We ran ωB97M-V with measured sublimation enthalpies on the reaction Co(tmeda)Cl2(g) + H2(g) → Co(s) + tmeda(g) + 2 HCl(g) (tmeda: tetramethylethylenediamine) (remark: this method missed its lab check) and found that its reaction enthalpy at 298 K is 1.31 eV. When the balanced reaction Ru(CH2CHCHCH2)(CO)3(g) + 4 HCOOH(g) ⟶ Ru(s) + 7 H2(g) + 11 CO(g) is calculated with CCSD(T) with measured sublimation enthalpies, the reaction enthalpy at 298 K is 6.96 eV. We ran CCSD(T) with measured sublimation enthalpies and rev-vdW-DF2's formation energy of the solid on the reaction 3 Rh(CH2CHCH2)3(g) + 4 SiH3CH3(g) → Rh3Si4(s) + 31/3 CH3CHCH2(g) + 7/2 H2(g) and found that its reaction enthalpy at 298 K is -9.24 eV. We ran CCSD(T) with measured sublimation enthalpies and rev-vdW-DF2's formation energy of the solid on the reaction Ni(Me-amd)2(g) + 2 SiH4(g) → NiSi2(s) + 2 CH3NC(CH3)NCH2(g) + 5 H2(g) (Me-amd: N,N'-dimethylacetamidinate) and found that its reaction enthalpy at 298 K is 0.22 eV. We ran CCSD(T) with measured sublimation enthalpies on the reaction MoH2Cp2(g) + 20/3 O3(g) → Mo(s) + 10 CO2(g) + 6 H2(g) and found that its reaction enthalpy at 298 K is -53.70 eV. When the reaction IrCl(CO)3(g) + HCOOH(g) → Ir(s) + CO2(g) + 3 CO(g) + 1/2 H2(g) + HCl(g) is calculated with ωB97M-V with measured sublimation enthalpies (remark: this method missed its lab check), the reaction enthalpy at 298 K is 0.97 eV. When the reaction 1/2 [RhCl(CO)2]2(g) + 1/6 B2H6(g) → Rh(s) + 1/3 BCl3(g) + 2 CO(g) + 1/2 H2(g) is calculated with ωB97M(2) with measured sublimation enthalpies (remark: the same calculation in ωB97M-V missed its lab check), the reaction enthalpy at 298 K is 0.62 eV. When the reaction 2 Ru(chd)(CO)3(g) + 3/2 Si2H6(g) → Ru2Si3(s) + 2 C6H6(g) + 6 CO(g) + 13/2 H2(g) (chd: 1,3-cyclohexadiene) is calculated with ωB97M-V with measured sublimation enthalpies and rev-vdW-DF2's formation energy of the solid (remark: this method missed its lab check), the reaction enthalpy at 298 K is -1.68 eV. We ran ωB97M(2) with measured sublimation enthalpies and rev-vdW-DF2's formation energy of the solid on the reaction 6 AlH3(N(CH3)3)(g) + 1/2 [ScI3]2(g) → Al3Sc(s) + 3 AlI(g) + 6 N(CH3)3(g) + 9 H2(g) (remark: the same calculation in ωB97M-V missed its lab check) and found that its reaction enthalpy at 298 K is 5.48 eV. We ran ωB97M(2) with measured sublimation enthalpies and rev-vdW-DF2's formation energy of the solid on the reaction 2 Ni(acac)2(g) + SiCl4(g) + 16 H2(g) → Ni2Si(s) + 10 C2H4(g) + 4 HCl(g) + 8 H2O(g) (acac: acetylacetonate) (remark: the same calculation in ωB97M-V missed its lab check) and found that its reaction enthalpy at 298 K is 3.16 eV. When the reaction Ru(Me-amd)2(CO)2(g) + 1/3 Si3H8(g) → RuSi(s) + 2 CH3NCCH2(g) + 2 HCN(g) + 2 CO(g) + 13/3 H2(g) (Me-amd: N,N'-dimethylacetamidinate) is calculated with ωB97M(2) with measured sublimation enthalpies and rev-vdW-DF2's formation energy of the solid (remark: the same calculation in ωB97M-V missed its lab check), the reaction enthalpy at 298 K is 6.04 eV. We ran ωB97M(2) with measured sublimation enthalpies and rev-vdW-DF2's formation energy of the solid on TaI5(g) + 13/4 SiH2Cl2(g) → TaSi2(s) + 5/4 SiI4(g) + 13/2 HCl(g) (remark: the same calculation in ωB97M-V missed its lab check) and found that its reaction enthalpy at 298 K is 3.39 eV.